First-principles data

r²SCAN predicts that Co3Ga2Al2 (R-3m, no. 166) has a mean energy of a set of vacancies of 0.77 eV.
r²SCAN predicts that MgCu7Al5 (Imm2, no. 44) has a mean energy of a set of vacancies of 1.03 eV.
r²SCAN predicts that CaCu2Si (P63/mmc, no. 194) has a mean energy of a set of vacancies of 1.11 eV.
r²SCAN predicts that Ni7Si3 (C2/m, no. 12) has a mean energy of a set of vacancies of 0.93 eV.
r²SCAN gives PtGe3 (Cmce) a mean energy of a set of vacancies of 0.17 eV.
r²SCAN gives Ni8Ir (I4/mmm) a mean energy of a set of vacancies of 1.42 eV.
r²SCAN gives La3Tl (Pm-3m) a mean energy of a set of vacancies of 1.07 eV.
r²SCAN gives Ni4Os3 (I4/mmm) a mean energy of a set of vacancies of 1.81 eV.
r²SCAN predicts that Sr2Rh3Zn (R-3m, no. 166) has a mean energy of a set of vacancies of 1.26 eV.
r²SCAN gives Zr7Pt3 (P63mc, no. 186) a mean energy of a set of vacancies of 2.32 eV.
r²SCAN gives Ca3Ni4Ga4 (I-43m, no. 217) a mean energy of a set of vacancies of 1.45 eV.
r²SCAN predicts that Tc2Fe7 (P-3m1) has a mean energy of a set of vacancies of 1.78 eV.
r²SCAN predicts that CaNi6Zn6 (Immm, no. 71) has a mean energy of a set of vacancies of 1.10 eV.
r²SCAN predicts that GdHg2 (P6/mmm, no. 191) has a mean energy of a set of vacancies of 1.08 eV.
r²SCAN gives TiPdCu2 (Pmmn, no. 59) a mean energy of a set of vacancies of 1.51 eV.
PBEsol gives ScAl2Ge2 (P-3m1, no. 164) a mean energy of a set of vacancies of 0.38 eV.
r²SCAN predicts that ScNiCu2 (R-3m, no. 166) has a mean energy of a set of vacancies of 1.26 eV.
r²SCAN gives Mn2FeGe3 (P3, no. 143) a mean energy of a set of vacancies of 0.40 eV.
r²SCAN predicts that Nd5Pd2Bi (I4/mcm) has a mean energy of a set of vacancies of 0.80 eV.
r²SCAN predicts that YGa (Cmcm, no. 63) has a mean energy of a set of vacancies of 2.22 eV.
r²SCAN predicts that Y2Ni2In (Cmmm, no. 65) has a mean energy of a set of vacancies of 1.77 eV.
r²SCAN predicts that ordered Mg0.5Cd0.5Ag (Fm-3m, no. 225) has a mean energy of a set of vacancies of 0.54 eV.
r²SCAN predicts that Ni5GaAl2 (I4/mmm, no. 139) has a mean energy of a set of vacancies of 0.76 eV.
r²SCAN predicts that ErTiSi (P4/nmm, no. 129) has a mean energy of a set of vacancies of 2.54 eV.